Simulation summary

HSE06 on r²SCAN+rVV10 geometries run on 180° domain wall on (010) in polar orthorhombic (Pca21) ZrO2, locally Pbca wall with reversed tetragonal pattern and polar layers in register, biaxial strain -3% across the polar axis (remark: not checked against measurements) finished: domain-wall energy = -67.2 mJ/m², areal energy barrier for the whole domain wall to move by one step, oxygen not leaving its cation tetrahedron = 337.6 mJ/m²
HSE run on wurtzite gallium mononitride, Ca-Cd pair (Ca_Ga–Cd_Ga), lowest-energy configuration for each charge state (remark: the spin is unsure; not checked against measurements) finished: lowest eigenvalue of the elastic dipole tensor in charge state +1, with the Fermi level at the VBM (positive for lattice expansion) = 20.5 eV, second-largest principal value of the elastic dipole tensor P_ij at q = +1 with the Fermi level at the valence band edge (positive sign for expansion) = 24.4 eV, P_max(q = +1, E_F = E_VBM), largest eigenvalue of the elastic dipole tensor (positive = expansion) = 30.6 eV
HSE run on silicon carbodiimide nitride [Aea2], Ir replacing Si finished: closest iridium–nitrogen distance, charge state -2 = 2.04 Å, iridium displacement from the lattice site in the -2 charge state = 0.38 Å, closest iridium–nitrogen distance, charge state -3 = 1.89 Å, iridium displacement from the lattice site in the -3 charge state = 0.87 Å, closest iridium–carbon distance, charge state -4 = 1.95 Å, iridium displacement from the lattice site in the -4 charge state = 1.09 Å
r²SCAN+rVV10 run on amorphous-phase Ta3N5, one Ar atom, at one cell's bottleneck, in a ring of 5 Ta and 5 N atoms, centred 1.68 Å from the nearest atom of the undisturbed glass, closest contact Ar to N 2.50 Å (remark: a learned potential made the glass; bonds of the glass change; a lower path may be missing) finished: hop distance over the barrier = 2.5 Å, largest net atomic displacement in the glass network on barrier crossing = 0.6 Å, migration energy E_m for that individual jump from its shallower side, computed with coarser settings = 0.49 eV, activation energy for that single hop out of the deeper well (coarser computational settings) = 0.66 eV